Simulation summary

N2 adsorbed on fluorinated monoclinic HfO2(001), with 7.6 bridging F per nm² (coverage 0.95 per nm², intact) was studied in r²SCAN+rVV10 (remark: one of several forms of this termination; the surface is metastable, as it has a lower form), where its deformation energy of the surface equals 0.05 eV, its deformation energy of the adsorbate equals 0.00 eV, its interaction energy of the deformed adsorbate and surface equals -0.46 eV, its nonlocal dispersion term of the adsorption energy equals -0.13 eV, its zero-point energy change on adsorption equals 0.04 eV and its highest harmonic wavenumber of the adsorbate equals 2441 cm-1. (2,4-dimethylpentadienyl)(ethylcyclopentadienyl)ruthenium adsorbed on bare TiN(100) (molecular adsorption, coverage 0.86 nm⁻²) was studied in r²SCAN+rVV10, where its deformation energy of the surface equals 0.03 eV, its deformation energy of the adsorbate equals 0.02 eV, its interaction energy of the deformed adsorbate and surface equals -1.11 eV and its nonlocal dispersion term of the adsorption energy equals -0.72 eV.